Ti4CuInC2 [P-6m2] | DFT (r2SCAN) | volume 14.0 Å3/atom